DFT results

r2SCAN+rVV10 run on SiO₂(101) (α-cristobalite) with 4.9 F nm⁻², ligand transfer F* + In(CH3)3 → CH3* + InF(CH3)2, which hands CH3 to a top Si atom (originally bonded to 3 O and 1 F), simulation cell with a 1.63 nm² cross-section parallel to the surface finished: zero-point energy correction to the activation barrier, relative to the adsorbed state = 0.02 eV, zero-point contribution to the energy of the transition state above the separated reactants = 0.06 eV, ZPVE correction to the adsorption energy before reaction = 0.03 eV, zero-point energy correction to the reaction energy, from separated reactants to separated products = 0.03 eV
r2SCAN+rVV10 run on Si(111) covered by 1 ML H (one per top Si atom), etch step (*Si)SiH2Cl → *SiH + SiHCl(g) (SiHCl leaving), simulation cell with a 1.15 nm² cross-section parallel to the surface (remark: the saddle covers only part of the step) finished: zero-point correction to the activation barrier = -0.07 eV